Simulation summary

H3C-SiH3 bond activation by insertion of B(OH) was studied in CCSD(T) (PySCF, basis: def2-TZVPD), where its triplet energy of the inserting species relative to its singlet equals 292.60 kJ/mol.
Within MP2 (PySCF), the insertion of InCl into H3Si-SiH3 is found to have a triplet energy of the inserting species relative to its singlet of 343.40 kJ/mol.
H3Si-GeH3 bond activation by insertion of SiF(OH) was studied in ωB97M-V (Psi4, def2-TZVPD, basis: jun-cc-pV(T+d)Z), where its triplet energy of the inserting species relative to its singlet equals 320.77 kJ/mol.